First-principles data

rev-vdW-DF2 predicts that a neutral Te-on-Bi antisite (site 3 of 4) in Bi4S3Te3 [Cm] (30-atom cell) (remark: doubtful: the moment doesn't fit the electron count, so bands are partly filled on this k-mesh) has a total magnetization of the cell of 0.552 μB and a maximum spin magnetic moment on a single atom of 0.093 μB.
PBEsol gives a neutral Lu vacancy (site 1 of 2) in Lu2ScAlO6 [R3] (40-atom cell) a total magnetization of the cell of 3 μB and a maximum spin magnetic moment on a single atom of 0.257 μB.
MS-PBEl predicts that a Mn atom occupying a Nb lattice site (MnNb) in Nb2C [No. 164] (substitution level 1/18) (remark: doubtful) has a total magnetization of the cell of 2.413 μB.
rVV10 predicts that a S atom occupying a Br lattice site (SBr) in NbBr2I2 [No. 71] (substitution level 1/12) has a total magnetization of the cell of 1 μB and a maximum spin magnetic moment on a single atom of 0.448 μB.
r2SCAN predicts that a Nb atom occupying a Sn lattice site (NbSn) in NaCl-type SnSe (12.5% Nb substitution) (remark: doubtful: the moment doesn't fit the electron count, so bands are partly filled on this k-mesh) has a total magnetization of the cell of 2.878 μB and a maximum spin magnetic moment on a single atom of 2.171 μB.
r2SCAN+D3(BJ)-ATM predicts that a Se atom occupying a Mg lattice site (SeMg) in MgO [No. 225] (substitution level 1/27) has a total magnetization of the cell of 2 μB and a maximum spin magnetic moment on a single atom of 0.689 μB.
r2SCAN+rVV10 predicts that Ag substituting for Mg (site 3 of 3) in Mg3Cd3S5Se [Pm] (1 in 6) (remark: doubtful: the moment doesn't fit the electron count, so bands are partly filled on this k-mesh) has a total magnetization of the cell of 0.746 μB and a maximum spin magnetic moment on a single atom of 0.149 μB.
PBEsol predicts that a neutral S-on-P antisite in Cs2NiP2S6 [P21/c] (44-atom cell) has a total magnetization of the cell of 7 μB and a maximum spin magnetic moment on a single atom of 1.227 μB.
PBEsol gives a Pt atom occupying an In lattice site (PtIn) in wolframite InTaO4 (25% Pt substitution) a total magnetization of the cell of 1 μB and a maximum spin magnetic moment on a single atom of 0.500 μB.
MGGAC gives a neutral Rb interstitial (Rb(i)) in Rb2MgMnF6 [No. 123] (supercell of 30 atoms) (remark: not the ground state) a total magnetization of the cell of 14.1 μB and a maximum spin magnetic moment on a single atom of 4.634 μB.
PBEsol predicts that a Cu atom occupying a Zn lattice site (CuZn) in ordered Mg0.75Zn0.25O [No. 15] (substitution level 1/4) has a total magnetization of the cell of 1 μB.
TASK predicts that a Pt atom occupying an Al lattice site (PtAl) in cubic double perovskite Sr2AlTaO6 (substitution level 1/4) (remark: doubtful) has a total magnetization of the cell of 0.480 μB and a maximum spin magnetic moment on a single atom of 0.321 μB.
r2SCAN+D4 predicts that a neutral vacancy on the I sublattice (VI) (4-fold site) in O2I [No. 14] (supercell of 24 atoms) has a total magnetization of the cell of 1 μB and a maximum spin magnetic moment on a single atom of 0.308 μB.
HSE06 gives substitutional Mo (MoSn) in alpha-Sn [No. 227] (substitution level 1/32) a total magnetization of the cell of 2.002 μB and a maximum spin magnetic moment on a single atom of 2.126 μB.
r2SCAN predicts that a Hg atom occupying an Al lattice site (HgAl) (6-fold site) in Bi2Al4O9 [No. 55] (substitution level 1/8) (remark: doubtful) has a total magnetization of the cell of 0.500 μB and a maximum spin magnetic moment on a single atom of 0.130 μB.
AM05 predicts that the neutral F interstitial (F(i)) in Rb2NaRhBr6 [No. 164] (supercell of 30 atoms) (remark: doubtful: a missing or small moment may come from starting with too little spin, or none) has a total magnetization of the cell of 0.001 μB and a maximum spin magnetic moment on a single atom of 0.001 μB.
r2SCAN predicts that a neutral vacancy on the I sublattice (VI) (site 1 of 2) in CoI3 [No. 12] (supercell of 32 atoms) has a total magnetization of the cell of 3 μB and a maximum spin magnetic moment on a single atom of 1.461 μB.
r2SCAN gives a Te atom occupying an I lattice site (TeI) in Na4OI2 [No. 139] (substitution level 1/10) a total magnetization of the cell of 1 μB and a maximum spin magnetic moment on a single atom of 0.255 μB.
r2SCAN+rVV10 gives a vanadium atom occupying a Se lattice site (site 2 of 2) in beta-SeO2 (substitution level 1/8) a total magnetization of the cell of 1 μB.
PBEsol predicts that Cu substituting for Hf in cotunnite HfO2 [Pnma] (12.5% Cu) has a total magnetization of the cell of 1 μB and a maximum spin magnetic moment on a single atom of 0.338 μB.
r2SCAN predicts that a Ru atom occupying a Ta lattice site (RuTa) (site 2 of 2) in Bi4Ta2O11 [No. 2] (substitution level 1/4) has a total magnetization of the cell of 3 μB.
r2SCAN gives a Hg atom occupying an Al lattice site (HgAl) in ordered Sc0.25In0.5Al0.25N [No. 160] (substitution level 1/4) a total magnetization of the cell of 1 μB and a maximum spin magnetic moment on a single atom of 0.179 μB.
r2SCAN gives a Zn atom occupying a Cu lattice site (ZnCu) in CaCu2O4 [No. 88] (substitution level 1/8) a total magnetization of the cell of 0.997 μB and a maximum spin magnetic moment on a single atom of 0.172 μB.
r2SCAN predicts that In substituting for Cd in LiCdBO3 [P-6] (1 in 6) (remark: doubtful) has a total magnetization of the cell of 0.185 μB and a maximum spin magnetic moment on a single atom of 0.022 μB.
LDA gives Ag substituting for Cd (next to 1 S and 3 Te) in Cd3STe2 [P3m1] (8.33% Ag) (remark: doubtful: the moment doesn't fit the electron count, so bands are partly filled on this k-mesh) a total magnetization of the cell of 0.538 μB and a maximum spin magnetic moment on a single atom of 0.114 μB.
PBEsol gives Mn substituting for Ge in HfGeO4 [I41/a] (1 in 4) a total magnetization of the cell of 3 μB and a maximum spin magnetic moment on a single atom of 2.402 μB.
r2SCAN gives Zr substituting for Ti (site 2 of 3) in ScTi5Co6 [C2/m] (1 in 10) (remark: doubtful: two programs disagree under PBEsol) a total magnetization of the cell of 9.283 μB.
PBEsol predicts that a neutral vacancy on the Al sublattice (VAl) in In2AlN3 [No. 186] (supercell of 48 atoms) (remark: doubtful: the moment doesn't fit the electron count, so bands are partly filled on this k-mesh) has a total magnetization of the cell of 2.75 μB and a maximum spin magnetic moment on a single atom of 0.507 μB.
r2SCAN0 predicts that a neutral vacancy on the Sn sublattice (VSn) (site 3 of 6) in Sn6GeSi5 [No. 156] (supercell of 36 atoms) (remark: doubtful) has a total magnetization of the cell of 2 μB.
r2SCAN predicts that a Rh atom occupying a Ca lattice site (RhCa) in fluorite CaF2 (substitution level 1/8) has a total magnetization of the cell of 3 μB and a maximum spin magnetic moment on a single atom of 2.340 μB.
r2SCAN+D3(BJ)-ATM predicts that a Bi atom occupying a S lattice site (BiS) (site 2 of 10) in AgZn3InS5 [No. 1] (substitution level 1/20) has a total magnetization of the cell of 1 μB and a maximum spin magnetic moment on a single atom of 0.252 μB.
r2SCAN+rVV10 gives a Ga atom occupying a Zn lattice site (GaZn) (4-fold site) in CrZnSF5 [No. 1] (substitution level 1/4) (remark: doubtful: the cell isn't fully relaxed) a total magnetization of the cell of 11 μB and a maximum spin magnetic moment on a single atom of 2.540 μB.